Computed values

## zinc-blende boron nitride, cobalt incorporated on the boron sublattice, charge -1, spin 3/2, about Td symmetry, nucleus: B with 4 N at 1.50 to 1.58 Å, 2.59 Å from the atom with the most spin, mean of 12 alike
PBEsol on HSE06 geometries results
¹¹B isotropic HFCC: 0.42 MHz
dipolar hyperfine coupling T of ¹¹B (A∥ = a$_{iso}$ + 2T): 1.12 MHz
nuclear quadrupole coupling constant of ¹¹B: -0.56 MHz
N↑ − N↓ in the atom's Voronoi cell: 0.012 electrons